First-principles data

α-cristobalite SiO2(101) with 4.9 single silanols per nm², band of the C-C stretch of CH3 bonded to C (mixed with the wag of CH2 bonded to C and Si; one mode per cell) at the reacting site after the step O-H* + Si(nPr)Cl3 → O-Si(nPr)Cl2* + HCl, 1.6 nm² cell by r²SCAN+rVV10 (remark: such values missed their lab check in r2SCAN+rVV10; the product may have lower forms) -> vibrational frequency in the harmonic approximation 1047 cm⁻¹, harmonic wavenumber ν̃ of the deuterated analogue (D instead of H) 866 cm⁻¹
silicon, Si_i, charge -1, C2v symmetry, local vibrational mode: the only one, mainly a stretch of Si-Si by HSE06 at r²SCAN's lattice -> harmonic frequency calculated in the 64-atom host supercell with one k-point 555 cm⁻¹